Simulation summary

Crystal  Symmetry  System  Method  Remark  Result
Ba2HgSe2  No. 132  -  r2SCAN+rVV10  -  B0 30 GPa
Hf2Nb3Al2Si2  Pnma  (101) surface  RPBE  on (101), C next to Hf and Nb, H to Al and Nb  RPBE energy of CH4 fragments coadsorbed on neighboring sites -0.27 eV
Mn6B5C  No. 38  (211) surface  r2SCAN meta-GGA  -  surface formation energy 2.47 J/m^2
Ba2Y8Fe13  P-3m1  -  a learned potential, on slabs that it relaxed and DFT didn't  -  average surface energy of the equilibrium crystal shape from slabs relaxed with a machine-learned potential rather than DFT 0.53 J/m^2; area fraction of the dominant facet family in the Wulff shape (MLIP-relaxed slabs, no DFT relaxation) 71 %; flatness of the Wulff construction from slabs optimized with a machine-learned interatomic potential and not with DFT 4.58; equilibrium morphology elongation (slabs optimised with an ML potential, not with DFT) 1; Wulff particle sphericity Ψ (surface slabs relaxed by a machine-learning force field, not DFT) 0.64